First-principles data

Formula  Symmetry  System  Method  Transition level ε(+3/+2) measured from the VBM [eV]  Transition level ε(+2/+1) measured from the VBM [eV]  Transition level ε(+1/0) measured from the VBM [eV]  Transition level ε(0/-1) measured from the VBM [eV]
wurtzite GaN  P63mc  interstitial N  r²SCAN  -0.53  -0.17  1.48  2.05